Simulation summary

Task: estimate the DFT (PBEsol) result for RbMg₄SbBi₂ [P4/mmm, no. 123] (remark: doubtful: two programs disagree under PBEsol).
Answer: mean electronic dielectric constant ε_∞ 10.94 and static refractive index n(0) averaged over directions 3.307

Q: What does r2SCAN+D4 give for BeCd₂ZnTe₄ [R3m, no. 160]?
A: The mean electronic dielectric constant ε_∞ is 7.468 and the static refractive index n(0) averaged over directions is 2.733.

Q: What does DFT (PBEsol) give for Li2In2S3Se [C2]?
A: The mean electronic dielectric constant ε_∞ is 5.383 and the static refractive index n(0) averaged over directions is 2.320.

Q: What does DFT (r2SCAN) give for Zn₂Si₂P₃Sb [C2, no. 5] (fixed Cd₂Si₂P₃Sb cell) (remark: doubtful)?
A: The mean electronic dielectric constant ε_∞ is 11.34 and the static refractive index n(0) averaged over directions is 3.368.

Q: What does DFT (r2SCAN) give for SnO₂ [P4₂/nmc, no. 137]?
A: The mean electronic dielectric constant ε_∞ is 4.751 and the static refractive index n(0) averaged over directions is 2.180.
Measurements on SnO2 (P42/mnm) find a refractive index of 1.997 (at 589 nm). Measurements on SnO2 (rutile, P42/mnm) find an electronic permittivity of 3.9.

Q: What does DFT (PBEsol) give for Au₂HgGeS₂Te₂ [C2, no. 5] (remark: doubtful)?
A: The mean electronic dielectric constant ε_∞ is 11.53 and the static refractive index n(0) averaged over directions is 3.396.

Task: estimate the DFT (LDA) result for RbCaH₂F [P4/mmm, no. 123].
Answer: mean electronic dielectric constant ε_∞ 2.927, static refractive index n(0) averaged over directions 1.711 and Δn (n_e − n_o) -0.046

Q: What does DFT (PBEsol) give for BaSrMgAs₂ [Cmc2₁, no. 36] (under 1 GPa) (remark: doubtful)?
A: The mean electronic dielectric constant ε_∞ is 9.361 and the static refractive index n(0) averaged over directions is 3.060.

Task: estimate the N12 result for CaPb2F6 [Immm].
Answer: mean electronic dielectric constant ε_∞ 2.843 and static refractive index n(0) averaged over directions 1.686

Q: What does BLYP+D3(BJ)-ATM give for Li₂ZnSiTe₄ [I4̄2m, no. 121] (remark: doubtful)?
A: The mean electronic dielectric constant ε_∞ is 7.589 and the static refractive index n(0) averaged over directions is 2.755.

Q: What does DFT (r2SCAN) give for HfSnO₄ [I4̄m2, no. 119]?
A: The mean electronic dielectric constant ε_∞ is 3.814, the static refractive index n(0) averaged over directions is 1.953 and the Δn (n_e − n_o) is 0.014.

Task: estimate the DFT (r2SCAN) result for PbSiO₃ [Pm3̄m, no. 221] (under biaxial strain of -3% in the (001) plane).
Answer: mean electronic dielectric constant ε_∞ 5.468, static refractive index n(0) averaged over directions 2.338 and Δn (n_e − n_o) -0.028
In experiments on unstrained PbSiO3 (alamosite, P2/c), the size of the birefringence is 0.021 (single crystal, at 589 nm). In experiments on unstrained PbSiO3 (phase not stated), the refractive index is 2.01.

Q: What does GAM give for Ba2LaNbO6 [R-3] (+0.8% biaxial strain in the (0001) plane)?
A: The mean electronic dielectric constant ε_∞ is 4.814, the static refractive index n(0) averaged over directions is 2.194 and the Δn (n_e − n_o) is -0.026.

Q: What does DFT (r2SCAN) give for 2H-BaNiO₃ [P6₃/mmc, no. 194] (+3% biaxial strain in (0001), no Poisson relaxation)?
A: The mean electronic dielectric constant ε_∞ is 5.359 and the static refractive index n(0) averaged over directions is 2.315.

Q: What does DFT (PBEsol) give for AgAu₅TaNbS₈ [P4̄m2, no. 115] (remark: doubtful)?
A: The mean electronic dielectric constant ε_∞ is 7.117 and the static refractive index n(0) averaged over directions is 2.668.

Q: What does N12 give for LaY₂Cu₃O₆ [C2/m, no. 12]?
A: The mean electronic dielectric constant ε_∞ is 4.599 and the static refractive index n(0) averaged over directions is 2.145.